Compound	Space group	Case	Method	Electron affinity (EA) [eV]
(110) cubic Cl<sub>2</sub>KTl surface	Fm-3m	thickness t = 5.3 Å	LDA	2.15